Calculated properties

compound; space group; theory; density of states within about 0.4 eV of the Fermi energy [states/eV per atom]
SrRu2GeAs; I4mm; r²SCAN+SOC; 0.468